Simulation summary

the Zr-V-Co compound ZrVCo4 [F-43m, no. 216] was studied in DFT-r2SCAN, where its ΔEf equals -0.10 eV/atom. Within DFT-r2SCAN, Ti2SnS4 [C2/m] is found to have a ΔEf of -1.25 eV/atom. Within DFT-r2SCAN, silver palladium telluride (AgPdTe) [F-43m, no. 216] is found to have a ΔEf of -0.19 eV/atom. K5 O6 Po1 [C2/m, no. 12] was studied in DFT-r2SCAN, where its ΔEf equals -1.32 eV/atom. Within DFT-r2SCAN, cesium rubidium fluoride (Cs5RbF6) [C2/m, no. 12] is found to have a ΔEf of -2.85 eV/atom. Within DFT-r2SCAN, potassium lithium niobium fluoride (K3Li2NbF9) [P-3m1, no. 164] is found to have a ΔEf of -3.16 eV/atom. Within DFT-r2SCAN, the Fe-Co compound FeCo6 [I4/mmm, no. 139] is found to have a ΔEf of -0.06 eV/atom. VPt8 [I4/mmm] was studied in DFT-r2SCAN, where its ΔEf equals -0.29 eV/atom.